First-principles data

Compound  System  Theory  Shortest center-to-ligand Ge-Cl distance [Å]  Largest Ge–Cl separation between centre and ligand [Å]  Shortest center-to-ligand Ge-O distance [Å]  Largest Ge–O separation between centre and ligand [Å]  Smallest Cl–Ge–Cl valence angle [deg]  max. bond angle Cl-Ge-Cl [deg]
gaseous GeCl3(hfac)  name: trichloro(hexafluoroacetylacetonato)germane  ωB97X-D3(BJ)  2.092  2.104  1.784  2.901  108  116